When Ag₅Mg [No. 189] is calculated with r2SCAN, the spectral width of the hyperbolic regime is 0.00 eV and the average imaginary part of the interband relative permittivity (800–2500 nm) is 18.
We ran r2SCAN on Hf5Ni2Pt [Ibam] and found that its spectral width of the hyperbolic regime is 0.00 eV and its average imaginary part of the interband relative permittivity (800–2500 nm) is 48.
When Ti3Nb2Pt [Cmmm] is calculated with r2SCAN, the spectral width of the hyperbolic regime is 0.00 eV and the average imaginary part of the interband relative permittivity (800–2500 nm) is 61.
We ran r2SCAN on AgCu₂Mg₃Y₃ [No. 189] and found that its spectral width of the hyperbolic regime is 0.00 eV and its average imaginary part of the interband relative permittivity (800–2500 nm) is 36.
We ran r2SCAN on Ag₄Ba₂In₃Mg [No. 115] and found that its spectral width of the hyperbolic regime is 0.00 eV and its average imaginary part of the interband relative permittivity (800–2500 nm) is 34.
We ran r2SCAN on Ca₂Ge₄Pt₃Ta [No. 115] and found that its spectral width of the hyperbolic regime is 0.00 eV and its average imaginary part of the interband relative permittivity (800–2500 nm) is 29.
When BaSr2Mg3 [P4/mmm] is calculated with r2SCAN, the spectral width of the hyperbolic regime is 0.00 eV and the average imaginary part of the interband relative permittivity (800–2500 nm) is 22.
When InSn₂Zn₂ [No. 127] is calculated with r2SCAN, the spectral width of the hyperbolic regime is 0.00 eV and the average imaginary part of the interband relative permittivity (800–2500 nm) is 108.
We ran r2SCAN on Ga₂Mg₃Y₃Zn [No. 189] and found that its spectral width of the hyperbolic regime is 0.00 eV and its average imaginary part of the interband relative permittivity (800–2500 nm) is 35.
We ran r2SCAN on RuSn₂Th₆ [No. 189] and found that its spectral width of the hyperbolic regime is 0.00 eV and its average imaginary part of the interband relative permittivity (800–2500 nm) is 69.
When Nb3Rh3Pd2 [Pmmm] is calculated with r2SCAN, the spectral width of the hyperbolic regime is 0.00 eV and the average imaginary part of the interband relative permittivity (800–2500 nm) is 57.
We ran r2SCAN on AgNi₂Sc₂ [No. 127] and found that its spectral width of the hyperbolic regime is 0.00 eV and its average imaginary part of the interband relative permittivity (800–2500 nm) is 39.